We ran r²SCAN on Ca₂Ni₂Rh (Immm) and found that its resistivity rise at 300 K is 0.36 % per K, its resistivity at 77 K is 2.2 μΩ cm, its resistivity of 8nm wire along best of three axes at 300 K is 20 μΩ cm, its current weighted mean free path at 300 K is 17 nm, its Drude lifetime at 300 K is 29 fs and its electronic thermal conductivity by Wiedemann Franz at 300 K is 53 W/(m K). We ran r²SCAN on Y₂Pt₂In (P4/mbm) and found that its resistivity rise at 300 K is 0.34 % per K, its resistivity at 77 K is 7.1 μΩ cm, its resistivity of 8nm wire along best of three axes at 300 K is 41 μΩ cm, its current weighted mean free path at 300 K is 5.0 nm, its Drude lifetime at 300 K is 7.6 fs and its electronic thermal conductivity by Wiedemann Franz at 300 K is 21 W/(m K). We ran r²SCAN on TaW₇ (P4/mmm) and found that its resistivity rise at 300 K is 0.37 % per K, its resistivity at 77 K is 0.71 μΩ cm, its resistivity of 8nm wire along best of three axes at 300 K is 20 μΩ cm, its current weighted mean free path at 300 K is 25 nm, its Drude lifetime at 300 K is 23 fs and its electronic thermal conductivity by Wiedemann Franz at 300 K is 140 W/(m K). We ran r²SCAN on Sc₃MgO (Pm-3m) and found that its resistivity rise at 300 K is 0.40 % per K, its resistivity at 77 K is 2.4 μΩ cm, its resistivity of 8nm wire along best of three axes at 300 K is 57 μΩ cm, its current weighted mean free path at 300 K is 8.1 nm, its Drude lifetime at 300 K is 22 fs and its electronic thermal conductivity by Wiedemann Franz at 300 K is 26 W/(m K).